| compound | symmetry | system | functional | remark | surface energy [J/m2] |
|---|---|---|---|---|---|
| SrRhGa3 | I4mm | (100) surface, 6.5 Å film | HSEsol | doubtful: it includes the strain energy of another functional's geometry | 1.06 |
| HfTa₃C₂As₂(11-20) surface | P3m1 | 5.0 Å thick | r²SCAN+SOC | doubtful: it includes the strain energy of another functional's geometry | 2.34 |
| CdSiN₂(010) surface | Pna2₁ | 13.3 Å thick | r²SCAN+SOC | doubtful: it includes the strain energy of another functional's geometry | 1.92 |
| ZnGa₄Al₅(110) surface | P2/m | 4.1 Å thick | r²SCAN | - | 0.67 |
| PdAuAgCu(110) surface | P4mm | 4.0 Å thick | LDA | doubtful: it includes the strain energy of another functional's geometry | 1.79 |
| Pd5Ag7 | C2/m | (100) surface, 6.4 Å film | SevenNet-0 (machine-learned potential) | - | 1.19 |
| HfNbCSn(10-10) surface | P6₃mc | 8.4 Å thick | mBEEF | doubtful: it includes the strain energy of another functional's geometry | 2.30 |
| V₃Al(010) surface | Cmmm | 8.5 Å thick | r²SCAN | - | 2.07 |
| NiAuIn₄(101) surface | P4/mmm | 11.0 Å thick | AM05 | doubtful: it includes the strain energy of another functional's geometry | 0.88 |
| ScAsSe(001) surface | Pnma | 9.0 Å thick | LDA | doubtful: it includes the strain energy of another functional's geometry | 0.88 |
| Ti₆ZnAs₂(10-10) surface | P-62m | 5.9 Å thick | HSE12s | doubtful: it includes the strain energy of another functional's geometry | 2.18 |
| Ni3Ti-type TiPt₃(0001) surface | - | 15.7 Å thick | PBEsol | - | 2.11 |
| MgSc₂B₆(10-10) surface | P6/mmm | 18.6 Å thick | mBEEF | doubtful: it includes the strain energy of another functional's geometry | 2.86 |
| Ag₅Cu₂(100) surface | C2/m | 9.5 Å thick | EAM (force field) | - | 1.13 |
| Ba₄ZnO(001) surface | Cmcm | 10.7 Å thick | vdW-DF2 | doubtful: it includes the strain energy of another functional's geometry | 0.52 |
| In₅NP₃As(11-20) surface | R3m | 8.1 Å thick | PBEsol | - | 0.51 |
| Mg₃Au₂Zn₄(010) surface | C2/m | 8.5 Å thick | HSE06 | doubtful: it includes the strain energy of another functional's geometry | 0.97 |
| half-Heusler TaCoSn(110) surface | - | 8.3 Å thick | r²SCAN | - | 2.38 |
| AgSn | I4/m | (100) surface, 10.6 Å film | LDA | doubtful: it includes the strain energy of another functional's geometry | 0.85 |
| Y4CTe2 | C2/m | (001) surface, 21.8 Å film | PBEsol | - | 0.60 |
| BaCuSi | P4/nmm | (100) surface, 10.4 Å film | rVV10 | doubtful: it includes the strain energy of another functional's geometry | 0.75 |
| Ta₂AlC(11-20) surface | R3m | 6.1 Å thick | HSE06 | doubtful: it includes the strain energy of another functional's geometry | 3.01 |
| half-Heusler DyPtSb(110) surface | - | 4.6 Å thick | CHGNet 0.3.0 (machine-learned potential) | - | 0.50 |
| Rb₂NaP(10-10) surface | P6₃/mmc | 4.6 Å thick | PET-OMAD-S (machine-learned potential) | - | 0.18 |
| YNbN₂(100) surface | Pnma | 8.4 Å thick | PBEsol | - | 2.80 |
| K₂CdSiTe₄(100) surface | I-42m | 4.2 Å thick | LDA | doubtful: it includes the strain energy of another functional's geometry | 0.27 |
| Sc₂HfIn₃(101) surface | P4/mmm | 9.2 Å thick | rev-vdW-DF2 | doubtful: it includes the strain energy of another functional's geometry | 1.44 |
| Rh₂Pt₃(110) surface | I4/mmm | 7.7 Å thick | LDA | doubtful: it includes the strain energy of another functional's geometry | 2.63 |
| LuNiAl₂(001) surface | Cmcm | 13.5 Å thick | r²SCAN-L | doubtful: it includes the strain energy of another functional's geometry | 1.83 |
| AgCu(101) surface | P4/nmm | 8.3 Å thick | PET-OMAD-S (machine-learned potential) | - | 1.43 |
| IrPt(10-11) surface | R-3m | 4.7 Å thick | optB88-vdW | doubtful: it includes the strain energy of another functional's geometry | 2.54 |
| Cs₂Ga₃(101) surface | I4/mmm | 5.8 Å thick | r²SCAN+SOC | doubtful: it includes the strain energy of another functional's geometry | 0.15 |